Calculated properties

With hybrid DFT (HSE06), we obtain for a near-interfacial H_i defect in a heterostructure of HfO2/SiO2 on Si0.75Ge0.25(001) epitaxially strained to Si (0.4 Å inside Si0.75Ge0.25 from interface 4, where its bottom (001) surface meets SiO2, bonds to 2 Si in charge state +1 and to 1 Si in charge state -1) (remark: one site in one model; a metastable level; this method missed its lab check; includes rebonding) a vertical transition level relative to the valence band maximum of Si0.75Ge0.25, q = 0 → -1 of 1.14 eV, a reorganization energy in the final charge state, q = 0 → -1 of 0.99 eV and a 1D configuration coordinate offset ΔQ, charge states 0/-1 of 7.5 amu^½ Å. With hybrid DFT (HSE06), we obtain for a Ge vacancy near the interface of SiO2 on relaxed Si0.75Ge0.25(001) (7.9 Å into the Si0.75Ge0.25 from interface 1, at a site bonded to 1 Ge + 3 Si) (remark: one site in one model; not converged with the cell's size; this method missed its lab check; includes rebonding) a vertical transition level relative to the valence band maximum of Si0.75Ge0.25, q = -1 → -2 of 1.06 eV, a reorganization energy in the final charge state, q = -1 → -2 of 0.26 eV, a vertical transition level relative to the valence band maximum of Si0.75Ge0.25, q = -2 → -1 of 0.54 eV, a reorganization energy in the final charge state, q = -2 → -1 of 0.27 eV and a 1D configuration coordinate offset ΔQ, charge states -1/-2 of 3.6 amu^½ Å. With hybrid DFT (HSE06), we obtain for interstitial hydrogen near the interface of a pseudomorphic Si0.75Ge0.25 layer on Si(001) (1.3 Å into the Si from interface 1, bonded to 2 Si at charge +1, bonded to 1 Si at charge -1) (remark: one site in one model; a metastable level; this method missed its lab check; includes rebonding) a vertical transition level relative to the valence band maximum of Si0.75Ge0.25, q = -1 → 0 of 0.07 eV, a reorganization energy in the final charge state, q = -1 → 0 of 0.31 eV and a 1D configuration coordinate offset ΔQ, charge states 0/-1 of 5.2 amu^½ Å.